DFT results

| compound | method | remark | result |
|---|---|---|---|
| SnF3(100) covered by V3B4(001) | r2SCAN+rVV10 | this method failed a lab check: work of separation | work of separation 2.25 J/m² |
| amorphous Si0.8Ta0.2O1.8N0.2 on GaN | r2SCAN with hybrid band edges | a learned potential made the glass | hole barrier 1.464 eV |
| amorphous ZrO2 with an AgGa metal gate | DFT (r2SCAN) | a learned potential made the glass; this method failed a lab check: effective work function on HfO₂ | effective work function 3.972 eV |
| crystalline Mo on amorphous HfSiO4 with 4.5 O/nm² between them | DFT (r2SCAN) | a learned potential made the glass | work function of the parted electrode 5.034 eV; unrelaxed work of separation 1.190 J/m² |